DFT results

amorphous HfO2 surface bearing 6.7 OH groups per nm², H2 adsorbed on a full inhibitor layer of 3-hexyne (bound by hexyne + H* → C6H11*; 2.5 per nm²), 1.19 nm² supercell; r2SCAN+rVV10 (remark: one patch of a glass that a learned potential made); shortest hydrogen–hafnium distance, from the molecule to the surface 2.77 Å; sum of the Bader net atomic charges over the adsorbed molecule 0.00 e